Computed values

Compound & Symmetry & System & Functional & Remark & Result \\
\hline
amorphous In-Ga-Zn-O (In:Ga:Zn = 2:1:3) & - & Zn atom (with a share of the trapped electrons; neighbours O at 2.01, 2.04 and 2.14 Å; nearest metal In at 2.67 Å; 4.14 Å from the defect) at an O vacancy holding one H (charge -1; as H on metal; the missing O was bonded to 3 In; nearest metals In at 2.1 Å, In at 2.6 Å, In at 2.6 Å, Ga at 2.6 Å and Ga at 3.1 Å) & r²SCAN ΔSCF & not checked against measurements; a learned potential made the glass; the structure isn't a minimum in HSE06; it may ionize in a larger cell; metals trap two of the electrons, and in HSE06 such forms are almost never as stable as charge +1; without the cell's charged background, about 0.2 eV higher per unit of positive charge & Zn 2p core-level binding energy shift relative to the Zn average in the defect-free film -0.35 eV \\
aqueous HO$_2$⁻ oxidation of Si-C in Si(OH)$_2$F-CH$_3$, a cluster model for low-k organosilicate glass & - & 3 additional explicit water molecules, 1 M etchant, stepwise oxidation & ωB97M-V/SMD//B3LYP-D4 & this method missed its lab check & ΔE$_{elec}$ of the reactant complex vs. separated reactants -77.6 kJ mol⁻¹; relative electronic energy of TS1 (Si–O bond forming, separated reactants = 0) -48.2 kJ mol⁻¹; electronic energy of the intermediate (IM, adduct) relative to the separated-reactant asymptote -73.7 kJ mol⁻¹; electronic energy ΔE of the product complex referenced to the free reactants -413.0 kJ mol⁻¹ \\
aqueous peracetic acid oxidation of Si–H in Si(SiH$_3$)(OH)$_2$-H with HF present, a cluster model of Si & - & microsolvated with 3 more H2O, 1 mol/L etchant, pre-formed etchant complex, alternative route, oxidation in a single step & ωB97M-V/C-PCM//B3LYP-D4 & this method missed its lab check; probably too high, as this functional overestimates saddles with a long O-O bond & overall free-energy barrier ΔG‡ (25 °C, largest climb from the reactants or any earlier minimum) 140.5 kJ mol⁻¹ \\
H loss from Si$_3$H$_8$* to form SiH$_3$SiH$_2$SiH$_2$* and H* on the Si-terminated (112) facet of tetragonal-phase WSi$_2$ already carrying 14.5 Si adatoms per nm² & - & 1.24 nm² surface supercell & rev-vdW-DF2 & the barrier may be far too high, as the path may not begin at the reactant's lowest pose; the search may have missed a lower arrangement of the layer & breaking Si-H bond distance at the TS 1.74 Å; magnitude of the TS imaginary frequency with the slab atoms held fixed 152 1/cm; Bader charge on the adsorbate in the transition state (net) -0.24 e; ZPE(TS) − ZPE(reactant state) -0.04 eV \\
vacant O site near the interface of orthorhombic-phase HfO$_2$(100) on amorphous SiO$_2$ & - & 4.5 Å into the orthorhombic HfO2 from interface 1, at a site bonded to 3 Hf, Fermi level at the VBM of orthorhombic HfO2, against O2 molecules & HISS & one site in one model; not checked against measurements & defect formation energy in charge state +1 2.11 eV; defect formation energy in charge state 0 6.99 eV; defect formation energy in charge state -1 13.26 eV; defect formation energy in charge state -2 19.23 eV \\
[La(NH$_2$OH)(OH)(H$_2$O)$_6$]²⁺(aq) & - & square antiprismatic, singlet, ligand bound by 1 amine N, protonated at O on N; ligand, in any protonation state: hydroxylamine & B3LYP-D4/C-PCM with 12 explicit outer waters & - & mean La–N_amine distance 2.800 Å; La–O(H) bond length (avg.) 2.486 Å; d$_{avg}$(La–OH₂) 2.650 Å; number of solute–outer water hydrogen bonds with the solute as donor 11; total number of HBs accepted from the outer solvating waters 7 \\
gaseous Et2O & - & name: diethyl ether & binary-encounter-Bethe (BEB) theory on G0W0 levels//ωB97X-D3(BJ) & not checked against measurements & total electron ionization cross section at 100 eV 13.3 Å²; total electron ionization cross section at 200 eV 10.7 Å²; total electron ionization cross section at 500 eV 6.31 Å²; total electron ionization cross section at 1000 eV 3.83 Å² \\
gas-phase protolysis NbCp(CO)4 + N2H4 → Nb(NH2NH)(CO)4 + CpH & - & - & r²SCAN-D4//ωB97X-D3(BJ) & the same calculation in ωB97M-V missed its lab check on activation energies; the saddle lies below the separated products & activation enthalpy at 298 K relative to the separated reactants on the singlet surface 95.7 kJ mol⁻¹ \\
outward hopping of N atoms at the NiSi(010) surface with Ni/Si termination & - & b < a < c setting, least strongly bound N of an adlayer of 5.2 nm⁻² (3/cell), others kept on the surface, most stable subsurface site (≤ 2.15 Å deep) → most stable surface site & rev-vdW-DF2 & not checked against measurements & effective barrier for the overall process, ZPE not included 0.19 eV; zero-point energy (ZPE) contribution to the activation barrier -0.04 eV; pre-exponential factor at 300 °C 9.3e+12 s⁻¹ \\
ligand exchange reaction [In(H$_2$O)$_6$]³⁺ + CN⁻ → [In(CN)(H$_2$O)$_5$]²⁺ + H$_2$O in water & - & ligand, in any protonation state: cyanide & PBE0-D3(BJ)/SMD//B3LYP-D4 with 12 explicit outer waters & the same calculation in ωB97M-V/SMD missed its lab check; the method's mean absolute error on like measurements is 3.3 log units & common logarithm of the equilibrium binding constant at 25 °C 8.8 \\
SrTiO$_3$ (amorphous) & - & reaction Ti-O + H2 → Ti-H + H-O of one molecule with one Ti-O bond, at one 1.84 Å bond picked for a low product, with the attacked Ti bonded to 5 O, and the leaving O to 1 Ti and 4 Sr at angles of 89°, 95°, 105° and 159° to the bond & rev-vdW-DF2 on r²SCAN+rVV10 geometries & the same calculation in r2SCAN+rVV10 missed its lab check on reaction energies; a learned potential made the glass; other bonds change too; the search is unsure in glasses with a metal; reducing the cations instead may be far more favourable; the attacked bond doesn't fully break & ΔE$_{rxn}$ (vs. free molecule + empty glass, negative = favourable) 0.27 eV \\
Si$_4$O$_5$N$_2$ (amorphous) & - & reaction Si-N + H2 → Si-H + H-N of one molecule with one Si-N bond, TS, typical Si–N bond of 1.74 Å, attacked Si: 2 O, 2 N, leaving N: 3 Si at 115°, 126° to the bond & r²SCAN+rVV10 & a learned potential made the glass; the highest of 3 saddles & Bader charge on the attacked Si atom 3.12 e; atoms-in-molecules (AIM) net charge of the leaving nitrogen -2.01 e; Bader charge of the molecule's attacking hydrogen -0.68 e; Bader charge of the transferred hydrogen 0.45 e \\
amorphous In-Ga-Zn-O (In:Ga:Zn = 1:4:1) & - & H atom (neighbours Ga at 1.80 Å (which has 4 O), In at 1.92 Å (4 O); nearest O at 2.46 and 2.50 Å) at interstitial H (charge -1; as H on metal; nearest metals Ga at 1.8 Å, In at 1.9 Å, Ga at 2.8 Å, Ga at 3.0 Å and Zn at 3.2 Å) & LAK on r²SCAN geometries & such values missed their lab check, which had only other elements; a learned potential made the glass; usually not the lowest form at this charge; the sign means little, as η is near 1 & C_Q(²H) 0.035 MHz; EFG tensor asymmetry 0.89 \\
ferroelectric Pca2_1 ZrO$_2$(001) film sandwiched between Mo(110) electrodes under short-circuit conditions & - & 8 cation planes thick, bcc Mo strained to fit the film, abrupt single-domain model, polarization counted from cubic fluorite, with 1 O added for each outermost cation at its top interface, polarized toward the top interface, at the interface that the polarization points away from & r²SCAN+rVV10 & not checked against measurements & 2D density of O(film)···Mo(electrode) close contacts 18.8 per nm²; smallest interatomic separation between film-side O and electrode-side Mo 2.07 Å; average O–Mo contact length (O in the film, Mo in the electrode) 2.18 Å; 2D density of Zr(film)···Mo(electrode) close contacts 26.3 per nm²; smallest interatomic separation between film-side Zr and electrode-side Mo 2.92 Å; average Zr–Mo contact length (Zr in the film, Mo in the electrode) 3.42 Å \\
amorphous In-Zn oxide (In:Zn = 2:1) & - & O atom (bonded to 2 In and 1 Zn; 2.66 Å from the defect) at interstitial H (charge +1; as a hydroxyl; nearest metals In at 2.6 Å, In at 2.6 Å, In at 2.6 Å, In at 2.7 Å and Zn at 2.8 Å) & LAK on r²SCAN geometries & such values missed their lab check; a learned potential made the glass; includes a lasting rearrangement of the glass & C_Q(¹⁷O) 4.81 MHz \\
α-Al2O3 & R-3c & F on O's site next to Zr on Al's site, charge +1, spin 1/2, about C1 symmetry, nucleus: Al with 6 O at 1.84 to 2.00 Å, 3.56 Å from the atom with the most spin & DFT-HSE06 & the isotropic part lacks core polarization & isotropic component of the aluminum-27 hyperfine interaction 18.9 MHz; ²⁷Al anisotropic hyperfine constant b (A∥ = a + 2b) 1.18 MHz \\
V$_2$N & P-31m, trigonal & gold substituting for nitrogen, energetically preferred site among the inequivalent ones & DFT-r2SCAN & - & q$_{Bader}$(Au) -1.64 e; local magnetic moment on Au 0 Bohr magnetons; V$_{rel}$ 16.6 Å^3; nearest Au–V separation 2.29 Å \\
reactant complex of the gas-phase protolysis Cu(iPr-amd) + HN(CH3)2 → Cu(N(CH3)2) + HiPr-amd & - & singlet; HiPr-amd: N,N'-diisopropylacetamidine, iPr-amd: N,N'-diisopropylacetamidinate & ωB97X-D3(BJ) & - & length of the Cu–N bond that is cleaved in the reaction 1.89 Å; Mayer bond order of the Cu–N bond broken in the reaction 0.81; length of the H–N bond that is cleaved in the reaction 1.02 Å; Mayer bond order of the H–N bond broken in the reaction 0.94; r_Cu–N (bond formed during the reaction) 1.96 Å; MBO(Cu–N) for the bond formed during the reaction 0.51 \\
reaction Ru(cod)(CO)3* → Ru(cod)(CO)2* + CO* on Ru(0001) precovered with 7.5 NH per nm² & - & 1.59 nm² cell, cod: 1,5-cyclooctadiene & optB88-vdW//rev-vdW-DF2 & the same calculation in rev-vdW-DF2 missed its lab check on clean surfaces' barriers; the layer has a lower arrangement that the search missed & apparent activation energy relative to the gas-phase reactant -2.91 eV \\
otherwise H-covered 3C-SiC(001)-2×1 & - & reaction H(g) + CH3* → CH2* + H2(g) (abstraction by a radical) at a surface Si atom, a neighbouring Si bears H, 1.52 nm² cell & transition-state theory on r²SCAN+rVV10 & this method missed its lab check on barriers; a lower path may exist; the surface has already gained unpaired spins & log10 of the rate constant in s⁻¹ from the adsorbed state at 1100 °C 11.8; log10 of the rate constant in s⁻¹ from the adsorbed state at 1350 °C 12.2; log10 of the rate constant in s⁻¹ from the adsorbed state at 1600 °C 12.5 \\
Si(110) surface with all other sites capped by H & - & band of the Si-H stretch of SiH bonded to Ge and two Si (one mode per cell) at the reacting site after the step GeH4(g) → GeH3* + H* (at two bonded surface atoms (bare Ge and bare Ge)), 1.3 nm² supercell & rev-vdW-DF2 & not checked against measurements; the product may have lower forms & out-of-plane IR intensity per cell 8.4 km/mol \\
a-In$_2$O$_3$ & - & In atom (with a share of the trapped electrons; neighbours O at 2.22, 2.23, 2.23 and 2.33 Å; nearest metal In at 3.33 Å; 3.0 Å from the defect) at interstitial H (charge -1; as a hydroxyl; nearest metals In at 2.5 Å, In at 2.6 Å, In at 2.8 Å, In at 2.9 Å and In at 3.0 Å) & r²SCAN ΔSCF & not checked against measurements; a learned potential made the glass; it may ionize in a larger cell; metals trap two of the electrons, and in HSE06 such forms are almost never as stable as charge +1; includes a lasting rearrangement of the glass; without the cell's charged background, about 0.2 eV higher per unit of positive charge & In 3d core-level binding energy shift relative to the In average in the defect-free film -0.48 eV \\
β-YF$_3$ & - & hydrogen substituting for fluorine, using the chemical potentials of the pure elements, for the 8d site bonded to 3 Y and 8 F with bonds averaging 2.55 Å & DFT-HSE06 & not checked against measurements & formation energy with the Fermi level at midgap 5.08 eV; equilibrium charge state for a mid-gap Fermi level 0.00 e; E$_{form}$ at the VBM (q = +2) -4.84 eV; E$_{form}$ at the VBM (q = 0) 5.08 eV; E$_{form}$ at the VBM (q = -2) 24.02 eV; E$_{form}$ at the VBM (q = -3) 33.57 eV \\
reaction Si2Cl6* → 2 SiCl3* on Si-terminated CoSi2(111) precovered with 0.7 iPr-dad per nm² & - & 1.49 nm² cell, iPr-dad: 1,4-diisopropyl-1,4-diazabutadiene & harmonic transition-state theory on rev-vdW-DF2 & this method missed its lab check on clean surfaces' barriers; only an estimate, as no saddle converged; may be too fast, as any rise to the separated fragments isn't counted & log10 k$_{fwd}$ (s⁻¹) at 200 °C 0.2; log10 k$_{fwd}$ (s⁻¹) at 300 °C 2.3; log10 k$_{fwd}$ (s⁻¹) at 400 °C 3.8; log10 of the reactive uptake coefficient at 300 °C, excluding site blocking by the layer -8.8 \\